First-principles data

[DFT (r2SCAN)] OH-bearing amorphous SiO2 in reconstructed form, with HCl added at 2.8 per nm², recoil ejection of Cl from the surface, kick along the outward normal to the Cl atom, which has no covalent bonds to the surface and lies 0.25 Å below the highest atom, 1.45 nm² cell at 0 K (remark: not checked against measurements; it's an ion on the surface but leaves neutral, so this includes moving an electron; a learned potential made the glass): energy cost of removing a neutral chlorine atom with all atomic positions fixed = 5.65 eV
[HSE06 on r²SCAN geometries] hydroxylated monoclinic HfO2(-111), with 2.3 terminal OH, 2.3 bridging OH and 2.3 H2O per nm², recoil ejection of H2O from the surface, center-of-mass impulse on H2O along the outward normal, with its O atom 0.25 Å below the highest atom and 1 O-Hf bond to the substrate, cell area 1.31 nm², T = 0 K (remark: not checked against measurements): energy to remove a neutral H2O fragment to infinity without any relaxation = 1.51 eV